Within CCSD(T)-corrected RPA+rSE//r2SCAN+rVV10, AlMe2Cl adsorbed on amorphous SiO2 with 4.1 Si-CH3 per nm² (molecularly adsorbed at 0.69 per nm²) (remark: not checked against measurements; one small patch, and a learned potential made the glass; counts from the monomer, though the vapour can be largely dimers) is found to have an Ead (negative values indicate attraction to the surface) of -0.92 eV.
Within PBEsol + transition-state theory with r2SCAN vibrations, Al2La in Fd-3m (stoichiometric crystal) (remark: the same calculation in r2SCAN missed its lab check on diffusion in compounds; a lower path may exist) is found to have an Arrhenius activation energy of the La net-transport diffusion coefficient (not the tracer one) at 300 °C of 2.17 eV, a log₁₀ of the La diffusivity for net mass transport (not the tracer diffusivity) in cm²/s at 100 °C of -32.9, a log₁₀ of the La diffusivity for net mass transport (not the tracer diffusivity) in cm²/s at 300 °C of -22.7 and a log₁₀ of the La diffusivity for net mass transport (not the tracer diffusivity) in cm²/s at 400 °C of -19.8.
the gas-phase dissociation SiMe2(iBu)⁺ → SiMe2⁺ + iBu was studied in ωB97M-V//ωB97X-D3(BJ) (remark: not checked against measurements), where its E_diss at 0 K equals 4.42 eV.
hydroxylated rutile SnO2(110), with 4.7 terminal OH and 4.7 bridging OH per nm², after adsorbing 0.8 HCl per nm² (1.29 nm² surface cell) was studied in HSE06//r2SCAN+rVV10 (remark: sensitive to the slab's thickness), where its vacuum-referenced VBM of the slab's upper half equals -8.35 eV and its lowest unoccupied eigenvalue of the upper half of the slab, aligned to the vacuum level equals -5.04 eV.
Within r2SCAN+rVV10, the reaction N-H* + Hf(NMe2)4 → N-Hf(NMe2)3* + HNMe2 (Hf(NMe2)4 = tetrakis(dimethylamido)hafnium) at a full inhibitor layer of dichlorodimethylsilane (bound by SiMe2Cl2 + H* → SiC2H6Cl* + HCl; 2.6 per nm²), less one molecule per cell, on amorphous Si3N4 with 4.3 NH2 and 4.3 NH per nm² (1.16 nm² cell) (remark: not checked against measurements; its edge-sharing tetrahedra may be unusually reactive; one patch of a glass that a learned potential made; the slab has a lower form) is found to have an ETS relative to the separated reactants of 0.03 eV, a reaction barrier from the adsorbed state of 0.92 eV, a shift of the transition-state energy by the inhibitor, inhibited less uninhibited surface, each at its best site of 0.94 eV, a final-state energy with products adsorbed, relative to reactants at infinite separation of -1.02 eV and an energy of the separated products relative to the separated reactants of -0.63 eV.
Within r2SCAN+rVV10, a Cl atom (bonded to Si of the surface) of reacted HCl (split into Cl (on Si) and H (on Si)) on bare Si(100), with buckled dimers (p(2×2)) (coverage 0.85 per nm²) (remark: other products may be lower) is found to have an adsorbate–substrate bond distance d(Cl–Si) of 2.08 Å and a perpendicular height above the outermost heavy atom of the adsorbate-free substrate of 1.6 Å.
the Al adatom on Al/Y-terminated D019 Al3Y(10-10) (most stable termination, unreconstructed) was studied in RPBE (remark: not checked against measurements), where its ΔEf^eff vs. stoichiometric bulk at 300 °C equals 0.23 eV.
Within DD-PBE0, interstitial H in non-crystalline Ga-Zn oxide of metal ratio Ga:Zn = 5:1 (174-atom supercell, sample 5, EF at the CBM, referenced to ½H2) (remark: a learned potential made the glass; the activation energy is too high, to judge by measurements) is found to have a formation plus migration energy for long-range diffusion, from the lowest-energy site, charge state +1 of 1.55 eV.
Within HSE06, N on O's site in hexagonal La2O3 in P-3m1 (charge 0, spin 1/2, on the O site with 6 La at a mean 2.73 Å, about D3d symmetry, nucleus: O with 4 La at 2.35 to 2.44 Å, 5.05 Å from the atom with the most spin, mean of 6 alike) is found to have an isotropic part of the ¹⁷O hyperfine tensor of -1.46 MHz, an electron–nuclear dipolar coupling constant T for ¹⁷O (A∥ = A_iso + 2T) of -0.84 MHz, a ¹⁷O NQCC of -0.51 MHz, an asymmetry of the EFG tensor of 0.04, a ∫(ρ↑ − ρ↓) dV over the atom's Voronoi cell of 0.004 electrons and a p-orbital spin population in the atom's PAW sphere of 0.004 electrons.
Within a collision-limit estimate on ωB97M-V//PBE0-D3(BJ), the gas-phase reaction BiMe2(hmds) → BiMe2 + hmds (hmds: bis(trimethylsilyl)amido) (remark: not checked against measurements) is found to have a log10(k∞,max/s⁻¹) at 200 °C of -6.8, a log10(k∞,max/s⁻¹) at 300 °C of -2.0 and a log10(k∞,max/s⁻¹) at 400 °C of 1.3.
The reaction Ge2H6(g) + H* → GeH3* + GeH4(g) (exchange with a surface group; the two bonds swap partners) at a surface Si atom on H-terminated Si(001)-(2×1) with one subsurface P atom directly below the reaction site (2.36 nm² surface cell) was studied in r2SCAN+rVV10 (remark: not checked against measurements; a lower path may exist; its electronic state is in doubt), where its energy barrier measured from the adsorbed state equals 2.06 eV, its ETS relative to separated reactants equals 1.72 eV, its Ea,rev (from adsorbed products) equals 2.07 eV and its energetic span of the reaction path, desorption included (largest rise from any state to a later one) equals 2.06 eV.
Within rev-vdW-DF2, the dissociation of adsorbed CH3NHCCH2 into adsorbed CH2CNHCH2 and H on Ru(0001) is found to have a breaking C-H bond distance at the TS of 1.48 Å, a magnitude of the imaginary vibrational wavenumber at the saddle point, slab kept rigid of 981 cm^-1, a Q_ads^TS (Bader, net) of -0.45 e and a ΔZPE‡ (forward) of -0.17 eV.
Within r2SCAN, the Si adatom on the Si-terminated (10-10) surface of C40 TaSi2 (surface atoms repositioned to the most stable arrangement identified in the cell of the ideal termination) (remark: not checked against measurements; its lowest form is Si vacancy plus 2 × Si adatom; a lower path may exist; this form of the face wouldn't be stable in equilibrium) is found to have a Vineyard hopping prefactor ν, [010] direction of 35 THz and an unstable-mode frequency at the saddle point, [010] hop (magnitude) of 2.8 THz.
Within r2SCAN+rVV10, ZB Ga0.75Sc0.25N containing 16.7% boron (cation basis) (unstressed, disorder represented by a single Ga28Sc12B8N48 quasirandom cell) (remark: not checked against measurements) is found to have a ΔE relative to wurtzite of 27.6 meV per formula unit.
Sn4Rh6B in P63/mmc (cell and coordinates from the r²SCAN meta-GGA) was studied in r2SCAN+SOC, where its average carrier speed at the Fermi level equals 4.58 ×10⁵ m/s.
The reaction H* + H* → H2(g) (recombinative desorption) at neighbouring atoms of two dimers in one row (Si-H and Ge-H) on H-terminated Si0.5Ge0.5(001)-(2×1) at the in-plane lattice parameter of Si (−2.0% strain) (2.36 nm² surface cell) was studied in HSE06-D3(BJ)//r2SCAN+rVV10 (remark: r2SCAN+rVV10 missed its lab check on barriers; one random arrangement of the alloy), where its activation barrier equals 2.01 eV, its Ea,rev (from adsorbed products) equals 0.00 eV and its energetic span of the reaction path, desorption included (largest rise from any state to a later one) equals 2.11 eV.
NH3(ads) → NH2(ads) + H(ads) on Mo(110) at a CO precoverage of 12.5 nm⁻² (surface cell area 1.12 nm²) was studied in RPBE//rev-vdW-DF2 (remark: the reactant is unbound in this method, so this means little), where its energy barrier for the surface reaction from the adsorbed initial state equals 1.27 eV.
Within r2SCAN, the Si-F complex formed by replacing two Cu atoms with one Si and one F in Cu in Fm-3m (108-site supercell, 3.97 Å apart, on lattice sites 3.57 Å apart, sharing no host neighbours) is found to have an excess relaxation volume of the pair over the two separated defects combined of -0.2 Å^3, a max. displacement of a matrix atom of 0.07 Å, a net Bader charge of silicon of 0.09 e, a minimum Si-Cu distance of 2.49 Å, a displacement of Si from the ideal lattice site of 0.04 Å and a net Bader charge of fluorine of -0.75 e.
Within PBEsol, the band of the wag of NH2 bonded to Al and Hf (mixed with the twist of NH2 bonded to Al and Hf; one mode per cell) at the reacting site after the step N-H* + Hf(NMe2)4 → N-Hf(NMe2)3* + HNMe2 on AlN(10-10), with one NH2 on each top Al and one H on each top N (0.9 nm² cell) (remark: not checked against measurements; the product may have lower forms) is found to have an infrared band strength per cell for out-of-plane polarisation of 84 km/mol.
the pre-reactive complex for the oxidative addition reaction RhCl(CO) + H2O → RhH(OH)Cl(CO) in the gas phase (S = 1) was studied in ωB97X-D3(BJ), where its O–H distance (bond broken in the reaction) equals 0.98 Å, its MBO of the O–H bond that breaks in the reaction equals 0.94, its distance between the Rh and O atoms that become bonded in the reaction equals 2.43 Å, its Rh-O MBO (bond formed on reaction) equals 0.21, its distance between the Rh and H atoms that become bonded in the reaction equals 2.59 Å and its Rh-H MBO (bond formed on reaction) equals 0.00.
Within PBE0-D3(BJ)//ωB97X-D3(BJ), the gas-phase dissociative ionization e⁻ + SnCpMe3 → SnMe3⁺ + Cp + 2 e⁻ (remark: not checked against measurements) is found to have a thermodynamic energy threshold E_thr at 0 K of 8.69 eV.
Within ωB97M(2)//PBE0-D3(BJ), the gas-phase reaction TaMe5 + H2O → TaMe4(OH) + CH4 (remark: not checked against measurements) is found to have a ΔH(298 K) of reaction of -174.4 kJ/mol.
The 28 Ga atoms in amorphous In-Ga-Zn oxide (In:Ga:Zn = 2:2:1) (defect-free, quenched sample 1) was studied in r2SCAN (remark: not checked against measurements; a learned potential made the glass), where its mean initial-state 1s binding energy of the 21 Ga atoms bound to 4 O minus that of all Ga atoms equals 0.00 eV and its mean initial-state 1s binding energy of the 7 Ga atoms bound to 5 O minus that of all Ga atoms equals -0.01 eV.
Within rev-vdW-DF2, the formation of Rh(CH2CHCH2)2* and CH2CHCH2* from Rh(CH2CHCH2)3* on rhodium (111) precovered with NH at an areal density of 5.7 × 10¹⁴ cm⁻² (surface cell area 1.57 nm²) (remark: this method missed its lab check on clean surfaces' barriers; no saddle, and the path may rise further) is found to have an energy barrier of the proposed pathway from the adsorbed reactant of 0.83 eV.